bare α-MoO3(010), ligand transfer O* + SOCl2 → O-SOCl* + Cl*, which hands Cl to a top Mo atom (originally bonded to 6 O), 1.29 nm² cell
functional: ωB97M-V//r2SCAN+rVV10
remark: not checked against measurements; the slab may be too thin
energy of adsorption before the reaction step (negative if bound): -0.29 eV
reaction energy from the separated reactants to the product: 1.57 eV

product complex of the gas-phase ligand exchange SiH(N(CH3)2)3 + Al(CH3)3 → Si(CH3)(N(CH3)2)3 + AlH(CH3)2, spin-zero state
functional: PBE0-D3(BJ)//ωB97X-D3(BJ)
remark: not checked against measurements
enthalpy minus the summed enthalpies of the isolated reactants, all at 298 K: -93.9 kJ mol⁻¹

wurtzite-phase Ga$_{0.75}$Sc$_{0.25}$N in which 4.17% vacancies on the cation sublattice are compensated by 4.17% vacancies on the nitrogen sublattice, 0 GPa, Ga$_{34}$Sc$_{12}$N$_{46}$ quasirandom supercell, single configuration
functional: r2SCAN+rVV10
mean q$_{B}$(Ga): 1.63 e
mean q$_{B}$(Sc): 1.90 e
mean q$_{B}$(N): -1.70 e

polar orthorhombic hafnium dioxide in #29, carbon-for-oxygen substitution (C$_{O}$), charge +1, spin 1/2, on the O site with 4 Hf at a mean 2.18 Å, about C1 symmetry, nucleus: Hf with 6 O at 2.02 to 2.35 Å and 1 C at 2.51 Å, 2.51 Å from the atom with the most spin
functional: DD-PBE0 on HSE06 geometries
remark: the electron may be partly the host's own
Voronoi atomic spin population ρ: 0.038 electrons

Si$_{30}$B$_{8}$O$_{72}$ glass (a borosilicate with cation ratio B:Si = 4:15), reaction Si-O + HF → Si-F + H-O of one molecule with one Si-O bond, single typical site, bond length 1.63 Å, target Si coordination: 4 O, leaving O coordination: 2 Si, bond angle at O: 124°, evaluated for the reaction product
functional: r2SCAN+rVV10
remark: the glass is a bond-switching model
distance between the attacked Si and the leaving O: 3.88 Å
internuclear distance r between the attacked silicon and the fluorine of the attacking molecule: 1.60 Å
internuclear distance r from the transferred H to the F of the attacking molecule: 2.06 Å
r(leaving O···transferred H): 0.96 Å

amorphous Si$_{3}$N$_{4}$ with one added Co atom, total charge +1, sample mean over the set of cells
functional: r2SCAN+rVV10 on r2SCAN geometries
remark: not checked against measurements; a learned potential made the glass; the guest binds to a flaw of the glass in some cells; a lower path may be missing
barrier to diffuse 10 Å from its lowest-energy site: 2.61 eV

single rhodium adatom on the fluorine-terminated (111) surface of silicon (one fluorine atom per top-layer atom)
functional: r2SCAN+rVV10
remark: this method missed its lab check on barriers; it lies within the top layers, so is no ordinary adatom; may depend on the cell and k-mesh; an idealized termination
lowest hopping diffusion barrier: 1.732 eV

a-InGaZnO$_{4}$ (cooling rate 270 K/ps), O atom (bonded to 1 In, 1 Ga and 2 Zn at 1.90 to 2.27 Å), defect-free, melt-quenched sample 4
functional: LAK on r2SCAN geometries
remark: such values missed their lab check; a learned potential made the glass
C_Q(¹⁷O): -4.54 MHz

hydroxylated (101) surface of α-cristobalite SiO$_{2}$, 4.9 OH nm⁻², all single silanols, reaction O-H* + MoOCl4 → O-MoCl4(OH)* (addition across a double bond), surface cell area 1.63 nm²
functional: transition-state theory on HSE06-D3(BJ)//r2SCAN+rVV10
remark: not checked against measurements; a higher saddle may lie on the way
log10 k (s⁻¹) for barrier crossing from the adsorbed state, 300 °C: 2.6
log10 k (s⁻¹) for barrier crossing from the adsorbed state, 400 °C: 4.1

gas-phase dissociative ionization e⁻ + ReMe → Re⁺ + CH3 + 2 e⁻
functional: CCSD(T)//ωB97X-D3(BJ)
remark: not checked against measurements
thermochemical threshold E$_{th}$(0 K): 9.63 eV

IrAl in #221, free-standing 0.45 nm thick (100) film, 3 atomic layers, Al-terminated on both sides, T = 300 K, transport along [011]
functional: PBEsol + non-self-consistent spin-orbit coupling on rescaled r2SCAN geometries
remark: not checked against measurements
Sharvin conductance per unit width: 4.67 G₀/nm
ballistic conductance per unit cross-sectional area: 0.806 ×10¹⁵ S/m²
per-area ballistic conductance ratio (G/A)/(G/A)_bulk: 2.63
bulk-normalized conductivity (CRTA, same τ as bulk): 1.79

gas-phase reaction SiH3(hfac) → SiH3 + hfac, hfac: hexafluoroacetylacetonato
functional: a collision-limit estimate on ωB97M(2)//PBE0-D3(BJ)
remark: not checked against measurements
log10 of an upper bound on the high-pressure rate constant in s⁻¹ at 200 °C: -25.7
log10 of an upper bound on the high-pressure rate constant in s⁻¹ at 300 °C: -17.8
log10 of an upper bound on the high-pressure rate constant in s⁻¹ at 400 °C: -12.3